Computed values

one-shot HSE06 on r2SCAN+rVV10 orbitals and geometries predicts that the 6-cation-layer rutile (P42/mnm) TiO$_{2}$(110) slab in vacuum (2×1 cell, bare, 1 Ta on Ti sites and 1 N on O sites per 38 Å² cell, dopants in the outermost cation layer) (remark: not checked against measurements; the k-mesh can miss a band edge) has an ionization energy of the surface near the dopants of 7.67 eV and an ionization energy at the surface far from the dopants of 7.96 eV.
HSE06 hybrid DFT predicts that a Si vacancy with added 4 H near the interface of SiO2 on 4H-SiC(11-20) (Δz = 2.3 Å into 4H-SiC from interface 1) (remark: one site in one model; the defect moves or rebonds away from this site; its rebonding leaves an atom further out short of a bond; not checked against measurements) has a binding energy (positive if bound) relative to 4 free H atoms (Fermi level at the VBM of 4H-SiC) of 11.77 eV and a binding energy (positive if bound) relative to 4 free H atoms (Fermi level at mid-gap of 4H-SiC) of 14.44 eV.